Simulation summary

gas-phase dissociative electron attachment e⁻ + AlMe2(AsH3) → AlMe2⁻ + AsH3 by B2GP-PLYP-D3(BJ)//ωB97X-D3(BJ) (remark: not checked against measurements) → minimum energy thermochemically required for the reaction at 0 K -0.49 eV
4H-SiC, interstitial F adjacent to a B-for-C substitution, 4H polytype, charge +1, spin 1/2, on the quasi-cubic site of C, about Cs symmetry, nucleus: F with 1 B at 1.43 Å and 1 Si at 1.68 Å, part of the defect, 1.43 Å from the atom with the most spin by HSE (remark: in a test radical the isotropic part was over 25% off the all-electron value) → ¹⁹F principal hyperfine coupling constant (smallest in magnitude) 104 MHz, intermediate-magnitude principal value of the ¹⁹F hyperfine tensor 108 MHz, largest-magnitude ¹⁹F HFC tensor principal component 334 MHz, core spin-polarization component of the ¹⁹F isotropic HFCC -49.5 MHz
a free-standing (011) film of 8 cation layers cut from monoclinic (P21/c) Hf0.5Zr0.5O2, Hf and Zr in alternate planes, with 1 × (O replaced by 2 F) on each face per 38 Å² cell by r2SCAN+rVV10 (remark: the same calculation in HSE06 missed its lab check; the k-mesh can miss a band edge) → bulk-referenced ionization potential on the side with the higher vacuum level 8.27 eV, ionisation energy I from bulk Ev at the face with lower E_vac 8.23 eV
Cu(Me-amd) adsorbed on Al-terminated θ-CuAl2(001), Me-amd: N,N'-dimethylacetamidinate by r2SCAN+rVV10//rev-vdW-DF2 (remark: the same calculation in rev-vdW-DF2 missed its lab check; some starts fell apart, so it may be short-lived) → E_ads (negative if bound) -4.83 eV, formation energy relative to Cu(s), CH4(g), NH3(g) and H2(g) 3.68 eV
melt-quenched amorphous InGaZnO4 (quench rate 3 K/ps), nearest metal to an H on metal at interstitial H (charge -1) by LAK ΔSCF on r2SCAN geometries (remark: not checked against measurements; a learned potential made the glass; most sites include a lasting rearrangement of the glass; most sites probably have a lower form) → 1-standard-deviation spread of the In 3d XPS chemical shift over the 7 sites at which that atom is indium 0.32 eV, 1-standard-deviation spread of the Zn 2p XPS chemical shift over the 15 sites at which that atom is zinc 0.21 eV
diamond-cubic Ge, substitutional O, charge -2, O relaxed off the site, like an interstitial beside a vacancy, no free-carrier scattering, 1e20 defects/cm³ by PBEsol (partly with r2SCAN force constants) + T-matrix and Boltzmann transport (remark: the same calculation in r2SCAN missed its lab check on dopants that give free carriers; rough, as its electronic state depends on the k-points; the host's gap nearly or wholly closes in this functional; rough, as it relaxed to another structure than r2SCAN's; that move may be an artifact of one k-point; rough, as its distortion may be an artifact of one k-point) → mean phonon-defect scattering rate at 0.5 THz (force-constant perturbation only) 0.79 ns⁻¹, mean phonon-defect scattering rate at 1 THz (force-constant perturbation only) 150 ns⁻¹, mean phonon-defect scattering rate at 1.5 THz (force-constant perturbation only) 78 ns⁻¹, mean phonon-defect scattering rate at 2 THz (force-constant perturbation only) 110 ns⁻¹, mean phonon-defect scattering rate at 3 THz (force-constant perturbation only) 90 ns⁻¹, mean phonon-defect scattering rate at 4 THz (force-constant perturbation only) 130 ns⁻¹
aqueous cleavage of the Si-O bond of Si(OH)3-OSiH3 (a cluster model of SiO2) by water (helped by NH4⁺), 3 further explicit waters, etchant at 1 mol/L, associative path by PBE0-D3(BJ)/SMD//B3LYP-D4 (remark: this method missed its lab check) → Gibbs energy of activation at 25 °C taken as the largest increase from the reactants or any preceding minimum 81.7 kJ mol⁻¹, log10 of the Eyring rate constant per bond (s⁻¹) at 25 °C and 1 M etchant -1.5
gas-phase dissociative ionization e⁻ + Al(nBu)Cl2 → AlCl2 + nBu⁺ (rearranged) + 2 e⁻ by PBE0-D3(BJ)//ωB97X-D3(BJ) (remark: not checked against measurements) → minimum energy thermochemically required for the reaction at 0 K 10.33 eV
single W atom on freestanding pristine monolayer 1T-PtS2, where it lands by r2SCAN+rVV10 → Bader partial charge of tungsten 1.69 e, local magnetic moment on the W atom from Hirshfeld partitioning 0.83 μB, N↑ − N↓ 2 μB, closest W–S distance 2.26 Å, closest W–Pt distance 2.51 Å
Si–Rb pair (neutral atoms, isolated), lowest electronic state found, relative to the separate atoms by scalar-relativistic Hartree-Fock (remark: not checked against measurements) → E_int at R = 1.8 Å 7.576 eV, E_int at R = 2 Å 4.399 eV, E_int at R = 2.2 Å 2.473 eV, E_int at R = 2.4 Å 0.828 eV, E_int at R = 2.6 Å -0.182 eV
gaseous CCl2I⁺, singlet, cation of: dichloroiodomethyl radical by ωB97X-D3(BJ) → harmonic vibrational wavenumber (mode 1 of 6, in increasing order) 219 cm-1, harmonic vibrational wavenumber (mode 2 of 6, in increasing order) 244 cm-1, harmonic vibrational wavenumber (mode 3 of 6, in increasing order) 456 cm-1, harmonic vibrational wavenumber (mode 4 of 6, in increasing order) 467 cm-1, harmonic vibrational wavenumber (mode 5 of 6, in increasing order) 966 cm-1, harmonic vibrational wavenumber (mode 6 of 6, in increasing order) 1053 cm-1
appearance of Cl⁺ from gaseous CuCl(N2) under electron impact (co-products: Cu(N2) + 2 e⁻) by CCSD(T)//ωB97X-D3(BJ) (remark: not checked against measurements; a ligand is only loosely held, with no true bond) → minimum energy thermochemically required for the reaction at 0 K 17.84 eV
adsorbate-free W(110), C atom (in C3H7Si; bonded to 3 H and C) of reacted Si(nPr)Cl3 (split into C3H7Si (on W) and 3 × Cl (on W)), coverage 0.88 per nm² by r2SCAN ΔSCF on r2SCAN+rVV10 geometries (remark: its lab check passed, but had no case like this; other products may be lower; a charge-transfer final state, so the main line may lie higher) → C 1s core-electron binding energy (CEBE) from EF on a scale anchored to one measured line 284.51 eV
bimolecular surface step Rh(PF3)2(ad) + Al(CH3CH(CH2)CH3)3Cl(ad) → Rh(CH3CH(CH2)CH3)(PF3)2(ad) + Al(CH3CH(CH2)CH3)2Cl(ad) on the Al/Rh-terminated (110) facet of RhAl by rev-vdW-DF2 → aluminum-carbon distance in the activated complex (bond being broken) 2.47 Å, transition-state C–Rh distance for the bond being formed 2.47 Å, abs(ν_imag) at the TS, rigid slab 205 cm-1, net Bader charge of the adsorbate at the transition state -1.25 e, ΔZPE‡ (forward) 0.04 eV
hydroxylated monoclinic HfO2(-111) with 2.3×10¹⁴ cm⁻² terminal and 2.3×10¹⁴ cm⁻² bridging OH groups, reaction O-H* + O-Hf(MeCp)2(OMe)* → (O)2Hf(MeCp)2* + MeOH (later ligand exchange; following O-H* + Hf(MeCp)2Me(OMe) → O-Hf(MeCp)2(OMe)* + CH4; the grafted Hf is bonded to one O of the surface), 1.31 nm² cell by HSE06-D3(BJ)//r2SCAN+rVV10 (remark: r2SCAN+rVV10 missed its lab check on barriers; other bonds change too) → activation energy 1.36 eV, reverse barrier from the adsorbed products 0.01 eV, energetic span δE, max(Ej − Ei) with state j after state i, desorption included 1.91 eV
Au on Mo's site in free-standing monolayer 2H-MoTe2 by r2SCAN+rVV10 with spin–orbit coupling (remark: such values missed their lab check) → E(2+/+) - E_VBM -0.55 eV, E_CBM - E(2+/+) 1.59 eV, CTL (+2/+1) w.r.t. vacuum -5.50 eV, E(+/0) - E_VBM 0.01 eV, donor ionization energy (+/0) 1.03 eV, CTL (+1/0) w.r.t. vacuum -4.94 eV
transition state in the aqueous cleavage of the Sn-O bond of Sn(OH)3-OZn(OH)(H2O)2 (a cluster model of an oxide of In, Ga, Zn or Sn, such as IGZO or ITO) by acid hydrolysis with H3O⁺, 3 further explicit waters, etchant at 1 mol/L, hydrolysis; at this point: Sn-O breaks by B3LYP-D4/C-PCM → tin–oxygen separation along the bond to the leaving group 3.076 Å, imag. freq. (abs. value) 113 cm-1
cubic WN in Pm-3m, Ru dissolved, rich limits set by the pure elements or spontaneous vacancies, ignoring other compounds by PBEsol on r2SCAN geometries (remark: not checked against measurements; this route is in doubt) → equilibrium interstitial diffusion activation energy Q in the W-rich limit, measured from its lowest-energy site 5.27 eV, equilibrium interstitial diffusion activation energy Q in the N-rich limit, measured from its lowest-energy site 6.36 eV
CH2N(a) → CH2(a) + N(a) on the Ni(111) facet by r2SCAN+rVV10//rev-vdW-DF2 (remark: not checked against measurements) → reaction energy at infinite separation of the adsorbed species 0.47 eV
amorphous SiO2 with 4.1 OH/nm², reaction O-H* + Mo(NtBu)2(NMe2)2 → O-Mo(NtBu)2(NMe2)* + HNMe2 (Mo(NtBu)2(NMe2)2 = bis(tert-butylimido)bis(dimethylamido)molybdenum) at a full inhibitor layer of (dimethylamino)trimethylsilane (bound by SiMe3(NMe2) + H* → SiC3H9* + C2H7N; 2.8 per nm²), less one molecule per cell,, 1.45 nm² cell, gas at 10 Pa by transition-state theory on rev-vdW-DF2//r2SCAN+rVV10 (remark: not checked against measurements; one patch of a glass that a learned potential made; the slab has a lower form; with estimated vibrations) → log10 of net reaction events per site per second at 150 °C, disregarding competing reactions -0.7, log10 of net reaction events per site per second at 250 °C, disregarding competing reactions -1.5, log10 of net reaction events per site per second at 350 °C, disregarding competing reactions -2.0
Si42C10O64 model of amorphous silicon oxycarbide containing 9 at.% carbon and no hydrogen, reaction Si-C + H2 → Si-H + H-C of one molecule with one Si-C bond, at one 1.98 Å bond picked for a low transition state and for a low product, with the attacked Si bonded to 3 O and 1 C, and the leaving C to 4 Si at angles of 108°, 108° and 120° to the bond by transition-state theory on r2SCAN+rVV10 (remark: not checked against measurements; the glass is a bond-switching model; other bonds change too; no tunnelling or back reaction) → common logarithm of the preexponential factor A in s⁻¹ (T = 25 °C, zero-point contribution included) 9.3, intrinsic rate constant at 400 °C with the molecule in place at the bond (log10 of the value in s⁻¹) -4.4, reaction rate per bond at 400 °C in equilibrium with a gas reservoir at 1 bar (log10 of the value in s⁻¹) -7.2, common logarithm of the preexponential factor A in s⁻¹ (T = 400 °C, zero-point contribution included) 9.7, intrinsic rate constant at 900 °C with the molecule in place at the bond (log10 of the value in s⁻¹) 1.6, reaction rate per bond at 900 °C in equilibrium with a gas reservoir at 1 bar (log10 of the value in s⁻¹) -1.3
wurtzite-structure GaN containing 8.33 at.% zinc and 8.33 at.% titanium relative to total cations, (0001) film at 0% biaxial strain, one quasi-random Ga40Zn4Ti4N48 cell by r²SCAN (remark: not checked against measurements) → open-circuit longitudinal sound velocity along the c axis 7.81 km s⁻¹
Gd-doped polar orthorhombic Hf0.5Zr0.5O2 (Pca2₁) with Gd on 6.25% of cation sites and charge-compensating vacancies on 1.56% of O sites, (111) film at +1% biaxial strain, one quasi-random Hf15Zr15Gd2O63 cell, uniform polarization reversal with oxygen crossing the cation planes, through Pbcm by HSE06 on r2SCAN+rVV10 geometries (remark: 4f levels left out) → calculated energy band gap (at the transition state) 5.0 eV
2H-AlN, interstitial H adjacent to a Ti-for-Al substitution, in its lowest form at each charge by HSE (remark: the pair may not be bound; not checked against measurements) → E(2+/0) - E_VBM 2.26 eV, rate of change with pressure of ET − EV for the (+2/0) level -1 meV/GPa, rate of change with pressure of EC − ET for the (+2/0) level 45 meV/GPa